crystal  case  theory  remark  mean O 1s ΔBE (initial state, same atoms, defective minus defect-free) [eV]
low-density non-crystalline InGaZnO4 (mass density 5.24 g/cm³)  11 O atoms (those within 4 Å of the defect) at interstitial H (charge -1; as H on metal; nearest metals Ga at 1.6 Å, Zn at 1.8 Å, Ga at 3.0 Å, Zn at 3.2 Å and Ga at 3.3 Å)  r2SCAN  not checked against measurements; a learned potential made the glass; usually not the lowest form at this charge; without the cell's charged background, about 0.2 eV higher per unit of positive charge  0.04